Calculated properties

a-InGaZnO4 at a low density of 5.24 g/cm³, O atom (of a hydroxyl; neighbours Zn at 1.97 Å (which has 4 O), Zn at 2.17 Å (4 O), In at 2.20 Å (5 O); H at 0.970 Å; 0.97 Å from the defect) at interstitial H (charge +1; as a hydroxyl; nearest metals Zn at 2.4 Å, In at 2.6 Å, Zn at 2.6 Å, Zn at 2.8 Å and In at 2.9 Å) by LAK on r²SCAN geometries (remark: such values missed their lab check; a learned potential made the glass) → ¹⁷O NMR quadrupolar coupling parameter C_Q -6.71 MHz, η_Q 0.40